Compound, Case, Method, Minimum O-Ru distance between adsorbate O and surface Ru [angstrom]
EtCOOH adsorbed on bare Ru(0001), "molecular adsorbate, areal density 0.99 nm⁻²", rev-vdW-DF2, 2.14